Hf5Sn2 (space group Cmcm); r²SCAN; Drude plasma frequency 2.91 eV; rms electron group velocity at EF 3.62 ×10⁵ m/s; ρ·λ 21.9 ×10⁻¹⁶ Ω m²; smallest principal plasma frequency 1.48 eV; ħω_p (max) 3.50 eV; electrical resistivity times electron mean free path (ρ·λ) for transport along the best axis 15.2 ×10⁻¹⁶ Ω m²
GdRuC2 (space group Cmcm); r²SCAN; Drude plasma frequency 3.98 eV; rms electron group velocity at EF 4.12 ×10⁵ m/s; ρ·λ 15.1 ×10⁻¹⁶ Ω m²; smallest principal plasma frequency 1.67 eV; ħω_p (max) 5.13 eV; electrical resistivity times electron mean free path (ρ·λ) for transport along the best axis 9.31 ×10⁻¹⁶ Ω m²
MgNi6Al8 (space group R-3); r²SCAN; Drude plasma frequency 4.88 eV; rms electron group velocity at EF 6.66 ×10⁵ m/s; ρ·λ 14.6 ×10⁻¹⁶ Ω m²; smallest principal plasma frequency 4.33 eV; ħω_p (max) 5.13 eV; electrical resistivity times electron mean free path (ρ·λ) for transport along the best axis 13.4 ×10⁻¹⁶ Ω m²
Mg3Ir4Si (space group I4/mmm); r²SCAN; Drude plasma frequency 6.75 eV; rms electron group velocity at EF 9.95 ×10⁵ m/s; ρ·λ 11.1 ×10⁻¹⁶ Ω m²; smallest principal plasma frequency 6.49 eV; ħω_p (max) 6.87 eV; electrical resistivity times electron mean free path (ρ·λ) for transport along the best axis 10.5 ×10⁻¹⁶ Ω m²
Y3Ru3Ga8 (space group Immm); r²SCAN; Drude plasma frequency 2.90 eV; rms electron group velocity at EF 3.73 ×10⁵ m/s; ρ·λ 23.4 ×10⁻¹⁶ Ω m²; smallest principal plasma frequency 2.08 eV; ħω_p (max) 3.26 eV; electrical resistivity times electron mean free path (ρ·λ) for transport along the best axis 18.8 ×10⁻¹⁶ Ω m²
La2PtCu4Ga3 (space group P-4m2); r²SCAN; Drude plasma frequency 4.50 eV; rms electron group velocity at EF 5.15 ×10⁵ m/s; ρ·λ 13.3 ×10⁻¹⁶ Ω m²; smallest principal plasma frequency 3.15 eV; ħω_p (max) 5.04 eV; electrical resistivity times electron mean free path (ρ·λ) for transport along the best axis 10.8 ×10⁻¹⁶ Ω m²
Ca4InAl (space group C2/c); r²SCAN; Drude plasma frequency 2.52 eV; rms electron group velocity at EF 4.52 ×10⁵ m/s; ρ·λ 40.2 ×10⁻¹⁶ Ω m²; smallest principal plasma frequency 0.67 eV; ħω_p (max) 4.25 eV; electrical resistivity times electron mean free path (ρ·λ) for transport along the best axis 14.7 ×10⁻¹⁶ Ω m²
NbPdPt (space group Cmcm); r²SCAN; Drude plasma frequency 5.43 eV; rms electron group velocity at EF 6.16 ×10⁵ m/s; ρ·λ 10.7 ×10⁻¹⁶ Ω m²; smallest principal plasma frequency 3.84 eV; ħω_p (max) 7.54 eV; electrical resistivity times electron mean free path (ρ·λ) for transport along the best axis 5.58 ×10⁻¹⁶ Ω m²
Ba2In7Si (space group P-4m2); r²SCAN; Drude plasma frequency 3.88 eV; rms electron group velocity at EF 8.06 ×10⁵ m/s; ρ·λ 28.8 ×10⁻¹⁶ Ω m²; smallest principal plasma frequency 1.57 eV; ħω_p (max) 4.63 eV; electrical resistivity times electron mean free path (ρ·λ) for transport along the best axis 20.9 ×10⁻¹⁶ Ω m²
Ti3AuC (space group Cmcm); r²SCAN; Drude plasma frequency 2.98 eV; rms electron group velocity at EF 2.75 ×10⁵ m/s; ρ·λ 15.9 ×10⁻¹⁶ Ω m²; smallest principal plasma frequency 1.72 eV; ħω_p (max) 3.57 eV; electrical resistivity times electron mean free path (ρ·λ) for transport along the best axis 11.8 ×10⁻¹⁶ Ω m²
BaPdBi (space group P63/mmc); r2SCAN+rVV10; Drude plasma frequency 3.99 eV; rms electron group velocity at EF 4.46 ×10⁵ m/s; ρ·λ 18.8 ×10⁻¹⁶ Ω m²; smallest principal plasma frequency 1.08 eV; ħω_p (max) 4.83 eV; electrical resistivity times electron mean free path (ρ·λ) for transport along the best axis 13.3 ×10⁻¹⁶ Ω m²
V3Co7 (space group C2/m); r²SCAN; Drude plasma frequency 3.11 eV; rms electron group velocity at EF 2.39 ×10⁵ m/s; ρ·λ 14.3 ×10⁻¹⁶ Ω m²; smallest principal plasma frequency 2.72 eV; ħω_p (max) 3.29 eV; electrical resistivity times electron mean free path (ρ·λ) for transport along the best axis 12.7 ×10⁻¹⁶ Ω m²